Computed values

formula & case & method & remark & result \\
\hline
the gas-phase silylation WO2Cl2 + SiH2Cl2 → WO2(SiHCl2)Cl + HCl & - & transition-state theory with Eckart tunneling on r2SCAN-D4//ωB97X-D3(BJ) & not checked against measurements & log10 k$_{HPL}$ at 100 °C (k in cm³/molecule/s) -37.5; log10 k$_{HPL}$ at 200 °C (k in cm³/molecule/s) -32.7; log10 k$_{HPL}$ at 300 °C (k in cm³/molecule/s) -29.5; log10 k$_{HPL}$ at 400 °C (k in cm³/molecule/s) -27.3 \\
gas-phase protolysis Nb((CH3)3CN)(N(CH3)2)3 + CH3OH → Nb((CH3)3CN)(N(CH3)2)2(CH3O) + HN(CH3)2 & - & transition-state theory with Eckart tunneling on PBE0-D3(BJ)//ωB97X-D3(BJ) & the same calculation in ωB97M-V missed its lab check on rates; overstated, as the saddle lies below the reactants & log10 k$_{HPL}$ at 100 °C (k in cm³/molecule/s) -11.8; log10 k$_{HPL}$ at 200 °C (k in cm³/molecule/s) -12.5; log10 k$_{HPL}$ at 300 °C (k in cm³/molecule/s) -12.8; log10 k$_{HPL}$ at 400 °C (k in cm³/molecule/s) -13.1 \\
the gas-phase protolysis SiH2I2 + (CH3)2NNH2 → SiH2INHN(CH3)2 + HI & - & transition-state theory with Eckart tunneling on CCSD(T)//ωB97X-D3(BJ) & the same calculation in ωB97M-V missed its lab check on rates; its basis overbinds saddles with such heavy atoms, so the barrier is probably too low & log10 k$_{HPL}$ at 100 °C (k in cm³/molecule/s) -16.2; log10 k$_{HPL}$ at 200 °C (k in cm³/molecule/s) -16.0; log10 k$_{HPL}$ at 300 °C (k in cm³/molecule/s) -15.8; log10 k$_{HPL}$ at 400 °C (k in cm³/molecule/s) -15.7 \\
the gas-phase protolysis WBr2F3 + HF → WBrF4 + HBr & - & transition-state theory with Eckart tunneling on PBE0-D3(BJ)//ωB97X-D3(BJ) & the same calculation in ωB97M-V missed its lab check on rates; overstated, as the saddle lies below the reactants; strong spin-orbit coupling is left out & log10 k$_{HPL}$ at 100 °C (k in cm³/molecule/s) -12.1; log10 k$_{HPL}$ at 200 °C (k in cm³/molecule/s) -12.4; log10 k$_{HPL}$ at 300 °C (k in cm³/molecule/s) -12.6; log10 k$_{HPL}$ at 400 °C (k in cm³/molecule/s) -12.7 \\
the gas-phase protolysis SiBr2F2 + HF → SiBrF3 + HBr & - & transition-state theory with Eckart tunneling on PW6B95-D3(BJ)//ωB97X-D3(BJ) & the same calculation in ωB97M-V missed its lab check on rates & log10 k$_{HPL}$ at 100 °C (k in cm³/molecule/s) -27.7; log10 k$_{HPL}$ at 200 °C (k in cm³/molecule/s) -24.6; log10 k$_{HPL}$ at 300 °C (k in cm³/molecule/s) -22.6; log10 k$_{HPL}$ at 400 °C (k in cm³/molecule/s) -21.1 \\
homogeneous gas reaction in which TiH$_3$Cl and SiH$_4$ swap ligands to yield TiH$_4$ and SiH$_3$Cl & - & transition-state theory with Eckart tunneling on ωB97M-V//ωB97X-D3(BJ) & not checked against measurements & log10 k$_{HPL}$ at 100 °C (k in cm³/molecule/s) -27.0; log10 k$_{HPL}$ at 200 °C (k in cm³/molecule/s) -23.8; log10 k$_{HPL}$ at 300 °C (k in cm³/molecule/s) -21.8; log10 k$_{HPL}$ at 400 °C (k in cm³/molecule/s) -20.4 \\
gas-phase insertion pathway from RhH(CO)$_4$ + SiHCl to Rh(SiH$_2$Cl)(CO)$_4$ & - & transition-state theory with Eckart tunneling on r2SCAN-D4//ωB97X-D3(BJ) & the same calculation in ωB97M-V missed its lab check on rates; may be far slower at low pressure & log10 k$_{HPL}$ at 100 °C (k in cm³/molecule/s) -9.5; log10 k$_{HPL}$ at 200 °C (k in cm³/molecule/s) -9.5; log10 k$_{HPL}$ at 300 °C (k in cm³/molecule/s) -9.9; log10 k$_{HPL}$ at 400 °C (k in cm³/molecule/s) -10.4 \\
the gas-phase protolysis Rh(EtCp)(CO)2 + HCl → RhCl(CO)2 + EtCpH & EtCpH: 1-ethylcyclopentadiene & transition-state theory with Eckart tunneling on PBE0-D3(BJ)//ωB97X-D3(BJ) & the same calculation in ωB97M-V missed its lab check on rates & log10 k$_{HPL}$ at 100 °C (k in cm³/molecule/s) -25.9; log10 k$_{HPL}$ at 200 °C (k in cm³/molecule/s) -23.3; log10 k$_{HPL}$ at 300 °C (k in cm³/molecule/s) -21.6; log10 k$_{HPL}$ at 400 °C (k in cm³/molecule/s) -20.3 \\
protonolysis reaction SiCl$_4$(g) + CH$_3$SH(g) → SiCl$_3$SCH$_3$(g) + HCl(g) & - & transition-state theory with Eckart tunneling on PBE0-D3(BJ)//ωB97X-D3(BJ) & the same calculation in ωB97M-V missed its lab check on rates & log10 k$_{HPL}$ at 100 °C (k in cm³/molecule/s) -29.4; log10 k$_{HPL}$ at 200 °C (k in cm³/molecule/s) -26.1; log10 k$_{HPL}$ at 300 °C (k in cm³/molecule/s) -24.0; log10 k$_{HPL}$ at 400 °C (k in cm³/molecule/s) -22.4 \\
the gas-phase protolysis NbH3Cp2 + HCOOH → NbH3(HCOO)Cp + CpH & - & transition-state theory with Eckart tunneling on r2SCAN-D4//ωB97X-D3(BJ) & the same calculation in ωB97M-V missed its lab check on rates; part of the path wasn't followed, so the barrier may be higher & log10 k$_{HPL}$ at 100 °C (k in cm³/molecule/s) -32.4; log10 k$_{HPL}$ at 200 °C (k in cm³/molecule/s) -28.5; log10 k$_{HPL}$ at 300 °C (k in cm³/molecule/s) -25.9; log10 k$_{HPL}$ at 400 °C (k in cm³/molecule/s) -24.1 \\
gas-phase reaction of SiH$_3$N(CH$_3$)$_2$ with H$_2$O$_2$ giving SiH$_2$(N(CH$_3$)$_2$)(OOH) and H$_2$ & - & transition-state theory with Eckart tunneling on ωB97M-V//ωB97X-D3(BJ) & this method missed its lab check on rates & log10 k$_{HPL}$ at 100 °C (k in cm³/molecule/s) -32.2; log10 k$_{HPL}$ at 200 °C (k in cm³/molecule/s) -28.6; log10 k$_{HPL}$ at 300 °C (k in cm³/molecule/s) -26.1; log10 k$_{HPL}$ at 400 °C (k in cm³/molecule/s) -24.3 \\
gas-phase oxidative addition IrCp + CH3OH → IrH(CH3O)Cp & - & transition-state theory with Eckart tunneling on ωB97M-V//ωB97X-D3(BJ) & this method missed its lab check on rates; needs a change of spin, so may be far slower; another path, which needs no crossing of spins, may set the rate; overstated, as the saddle lies below the reactants; may be far slower at low pressure; strong spin-orbit coupling is left out & log10 of the singlet-channel high-pressure limiting rate coefficient in cm³ molecule⁻¹ s⁻¹ at 100 °C -9.4; log10 of the singlet-channel high-pressure limiting rate coefficient in cm³ molecule⁻¹ s⁻¹ at 200 °C -9.5; log10 of the singlet-channel high-pressure limiting rate coefficient in cm³ molecule⁻¹ s⁻¹ at 300 °C -10.2; log10 of the singlet-channel high-pressure limiting rate coefficient in cm³ molecule⁻¹ s⁻¹ at 400 °C -10.8 \\
gas-phase ligand exchange Co(acac)2 + SiH(CH3)3 → CoH(acac) + Si(CH3)3(OC(CH3)(CHC(CH3)(O))) & acac: acetylacetonate & transition-state theory with Eckart tunneling on PW6B95-D3(BJ)//ωB97X-D3(BJ) & not checked against measurements & log10 k$_{HPL}$ at 100 °C (k in cm³/molecule/s) -27.9; log10 k$_{HPL}$ at 200 °C (k in cm³/molecule/s) -25.2; log10 k$_{HPL}$ at 300 °C (k in cm³/molecule/s) -23.5; log10 k$_{HPL}$ at 400 °C (k in cm³/molecule/s) -22.2 \\
homogeneous gas reaction in which SiH$_2$I$_2$ and TiCl$_4$ swap ligands to yield SiHClI$_2$ and TiHCl$_3$ & - & transition-state theory with Eckart tunneling on ωB97M-V//ωB97X-D3(BJ) & not checked against measurements; part of the path wasn't followed, so the barrier may be higher & log10 k$_{HPL}$ at 100 °C (k in cm³/molecule/s) -30.8; log10 k$_{HPL}$ at 200 °C (k in cm³/molecule/s) -27.5; log10 k$_{HPL}$ at 300 °C (k in cm³/molecule/s) -25.3; log10 k$_{HPL}$ at 400 °C (k in cm³/molecule/s) -23.8 \\
protonolysis reaction WO$_2$(CH$_3$O)Cl(g) + CH$_3$OH(g) → WO$_2$(CH$_3$O)$_2$(g) + HCl(g) & - & transition-state theory with Eckart tunneling on PW6B95-D3(BJ)//ωB97X-D3(BJ) & the same calculation in ωB97M-V missed its lab check on rates & log10 k$_{HPL}$ at 100 °C (k in cm³/molecule/s) -18.5; log10 k$_{HPL}$ at 200 °C (k in cm³/molecule/s) -17.8; log10 k$_{HPL}$ at 300 °C (k in cm³/molecule/s) -17.2; log10 k$_{HPL}$ at 400 °C (k in cm³/molecule/s) -16.8 \\
protonolysis reaction MoF$_6$(g) + CH$_3$SH(g) → Mo(CH$_3$S)F$_5$(g) + HF(g) & - & transition-state theory with Eckart tunneling on CCSD(T)//ωB97X-D3(BJ) & the same calculation in ωB97M-V missed its lab check on rates; its basis overbinds saddles with such heavy atoms, so the barrier is probably too low & log10 k$_{HPL}$ at 100 °C (k in cm³/molecule/s) -23.3; log10 k$_{HPL}$ at 200 °C (k in cm³/molecule/s) -21.4; log10 k$_{HPL}$ at 300 °C (k in cm³/molecule/s) -20.1; log10 k$_{HPL}$ at 400 °C (k in cm³/molecule/s) -19.2 \\
gas-phase abstraction pathway from BCl$_3$ + GeH$_3$ to BCl$_2$ + GeH$_3$Cl & - & transition-state theory with Eckart tunneling on ωB97M-V//ωB97X-D3(BJ) & - & log10 k$_{HPL}$ at 100 °C (k in cm³/molecule/s) -27.7; log10 k$_{HPL}$ at 200 °C (k in cm³/molecule/s) -24.6; log10 k$_{HPL}$ at 300 °C (k in cm³/molecule/s) -22.6; log10 k$_{HPL}$ at 400 °C (k in cm³/molecule/s) -21.2 \\
the gas-phase abstraction Rh(EtCp)(cod) + OH → Rh(cyclo[C(CHCH3)CHCHCHCH])(cod) + H2O & cod: 1,5-cyclooctadiene & transition-state theory with Eckart tunneling on PBE0-D3(BJ)//ωB97X-D3(BJ) & not checked against measurements; overstated, as the saddle lies below the reactants & log10 k$_{HPL}$ at 100 °C (k in cm³/molecule/s) -9.4; log10 k$_{HPL}$ at 200 °C (k in cm³/molecule/s) -9.8; log10 k$_{HPL}$ at 300 °C (k in cm³/molecule/s) -10.2; log10 k$_{HPL}$ at 400 °C (k in cm³/molecule/s) -10.5 \\
gas-phase protolysis of the aluminum complex Al(CH$_3$CH(CH$_3$)O)(CH$_3$)$_2$ by N$_2$H$_4$ to give Al(CH$_3$CH(CH$_3$)O)(NH$_2$NH)(CH$_3$) + CH$_4$ & - & transition-state theory with Eckart tunneling on PBE0-D3(BJ)//ωB97X-D3(BJ) & the same calculation in ωB97M-V missed its lab check on rates & log10 k$_{HPL}$ at 100 °C (k in cm³/molecule/s) -16.9; log10 k$_{HPL}$ at 200 °C (k in cm³/molecule/s) -16.6; log10 k$_{HPL}$ at 300 °C (k in cm³/molecule/s) -16.4; log10 k$_{HPL}$ at 400 °C (k in cm³/molecule/s) -16.1 \\
gas-phase abstraction Al(CH3CH(CH3)O)(CH3)2 + Br → Al(CH3CH(CH3)O)(CH2)(CH3) + HBr & - & transition-state theory with Eckart tunneling on PW6B95-D3(BJ)//ωB97X-D3(BJ) & the pair may be trapped as a complex & log10 k$_{HPL}$ at 100 °C (k in cm³/molecule/s) -17.1; log10 k$_{HPL}$ at 200 °C (k in cm³/molecule/s) -16.0; log10 k$_{HPL}$ at 300 °C (k in cm³/molecule/s) -15.2; log10 k$_{HPL}$ at 400 °C (k in cm³/molecule/s) -14.6 \\
homogeneous gas reaction in which TaH$_3$Cl$_2$ and SiH$_4$ swap ligands to yield TaH$_4$Cl and SiH$_3$Cl & - & transition-state theory with Eckart tunneling on PBE0-D3(BJ)//ωB97X-D3(BJ) & not checked against measurements & log10 k$_{HPL}$ at 100 °C (k in cm³/molecule/s) -25.8; log10 k$_{HPL}$ at 200 °C (k in cm³/molecule/s) -22.3; log10 k$_{HPL}$ at 300 °C (k in cm³/molecule/s) -20.6; log10 k$_{HPL}$ at 400 °C (k in cm³/molecule/s) -19.6 \\
gas-phase reaction Ir(acac)(cod) + SiHCl$_3$ = Ir(SiCl$_3$)(cod) + acacH & Hacac: acetylacetone (enol), acac: acetylacetonate, cod: 1,5-cyclooctadiene & transition-state theory with Eckart tunneling on ωB97M-V//ωB97X-D3(BJ) & not checked against measurements & log10 k$_{HPL}$ at 100 °C (k in cm³/molecule/s) -21.2; log10 k$_{HPL}$ at 200 °C (k in cm³/molecule/s) -19.2; log10 k$_{HPL}$ at 300 °C (k in cm³/molecule/s) -18.5; log10 k$_{HPL}$ at 400 °C (k in cm³/molecule/s) -18.0 \\
the gas-phase protolysis Ga(C2H5)2(NH2) + NH3 → Ga(C2H5)(NH2)2 + C2H6 & - & transition-state theory with Eckart tunneling on PBE0-D3(BJ)//ωB97X-D3(BJ) & the same calculation in ωB97M-V missed its lab check on rates & log10 k$_{HPL}$ at 100 °C (k in cm³/molecule/s) -23.8; log10 k$_{HPL}$ at 200 °C (k in cm³/molecule/s) -21.7; log10 k$_{HPL}$ at 300 °C (k in cm³/molecule/s) -20.2; log10 k$_{HPL}$ at 400 °C (k in cm³/molecule/s) -19.1 \\
protonolysis reaction Al(C$_2$H$_5$)(NH$_2$)$_2$(g) + NH$_3$(g) → Al(NH$_2$)$_3$(g) + C$_2$H$_6$(g) & - & transition-state theory with Eckart tunneling on r2SCAN-D4//ωB97X-D3(BJ) & the same calculation in ωB97M-V missed its lab check on rates & log10 k$_{HPL}$ at 100 °C (k in cm³/molecule/s) -16.6; log10 k$_{HPL}$ at 200 °C (k in cm³/molecule/s) -16.0; log10 k$_{HPL}$ at 300 °C (k in cm³/molecule/s) -15.4; log10 k$_{HPL}$ at 400 °C (k in cm³/molecule/s) -15.0 \\
protonolysis reaction TaBr$_3$I$_2$(g) + HI(g) → TaBr$_2$I$_3$(g) + HBr(g) & - & transition-state theory with Eckart tunneling on PBE0-D3(BJ)//ωB97X-D3(BJ) & the same calculation in ωB97M-V missed its lab check on rates & log10 k$_{HPL}$ at 100 °C (k in cm³/molecule/s) -15.7; log10 k$_{HPL}$ at 200 °C (k in cm³/molecule/s) -15.3; log10 k$_{HPL}$ at 300 °C (k in cm³/molecule/s) -15.0; log10 k$_{HPL}$ at 400 °C (k in cm³/molecule/s) -14.8 \\
the gas-phase protolysis GeCl2(OCH3)2 + CH3OH → GeCl(OCH3)3 + HCl & - & transition-state theory with Eckart tunneling on r2SCAN-D4//ωB97X-D3(BJ) & the same calculation in ωB97M-V missed its lab check on rates & log10 k$_{HPL}$ at 100 °C (k in cm³/molecule/s) -21.1; log10 k$_{HPL}$ at 200 °C (k in cm³/molecule/s) -19.8; log10 k$_{HPL}$ at 300 °C (k in cm³/molecule/s) -18.9; log10 k$_{HPL}$ at 400 °C (k in cm³/molecule/s) -18.2 \\
gas-phase oxygen atom transfer reaction RhH(CO)$_3$ + N$_2$O → RhH(O)(CO)$_3$ + N$_2$ & - & transition-state theory with Eckart tunneling on CCSD(T)//ωB97X-D3(BJ) & the same calculation in ωB97M-V missed its lab check on rates; part of the path wasn't followed, so the barrier may be higher; a far lower saddle may exist; its basis overbinds saddles with such heavy atoms, so the barrier is probably too low & log10 k$_{HPL}$ at 100 °C (k in cm³/molecule/s) -37.0; log10 k$_{HPL}$ at 200 °C (k in cm³/molecule/s) -31.8; log10 k$_{HPL}$ at 300 °C (k in cm³/molecule/s) -28.4; log10 k$_{HPL}$ at 400 °C (k in cm³/molecule/s) -26.0 \\
MoI$_4$ + SiH$_2$Cl$_2$ → Mo(SiHCl$_2$)I$_3$ + HI (silylation, gas phase) & - & transition-state theory with Eckart tunneling on PBE0-D3(BJ)//ωB97X-D3(BJ) (ωB97X-V for some structures) & not checked against measurements & log10 k$_{HPL}$ at 100 °C (k in cm³/molecule/s) -27.5; log10 k$_{HPL}$ at 200 °C (k in cm³/molecule/s) -24.7; log10 k$_{HPL}$ at 300 °C (k in cm³/molecule/s) -22.9; log10 k$_{HPL}$ at 400 °C (k in cm³/molecule/s) -21.5 \\
gas-phase silylation Ru(C2H5)Cp(CO)2 + SiH2Cl2 → Ru(SiHCl2)Cp(CO)2 + C2H6 & - & transition-state theory with Eckart tunneling on r2SCAN-D4//ωB97X-D3(BJ) & not checked against measurements; part of the path wasn't followed, so the barrier may be higher; a lower saddle may exist & log10 k$_{HPL}$ at 100 °C (k in cm³/molecule/s) -37.3; log10 k$_{HPL}$ at 200 °C (k in cm³/molecule/s) -32.7; log10 k$_{HPL}$ at 300 °C (k in cm³/molecule/s) -29.7; log10 k$_{HPL}$ at 400 °C (k in cm³/molecule/s) -27.5 \\
protonolysis reaction GeCl$_3$F(g) + HF(g) → GeCl$_2$F$_2$(g) + HCl(g) & - & transition-state theory with Eckart tunneling on CCSD(T)//ωB97X-D3(BJ) & the same calculation in ωB97M-V missed its lab check on rates; its basis overbinds saddles with such heavy atoms, so the barrier is probably too low & log10 k$_{HPL}$ at 100 °C (k in cm³/molecule/s) -29.2; log10 k$_{HPL}$ at 200 °C (k in cm³/molecule/s) -25.8; log10 k$_{HPL}$ at 300 °C (k in cm³/molecule/s) -23.6; log10 k$_{HPL}$ at 400 °C (k in cm³/molecule/s) -22.0 \\